First-principles data

Within r²SCAN, rhombohedral Al6Ag12Mg (R-3, No. 148) is found to have a mean atomic volume of 16.6 A^3/atom.
NiPd3Cu4 (Immm) was studied in r²SCAN, where its mean atomic volume equals 12.8 A^3/atom.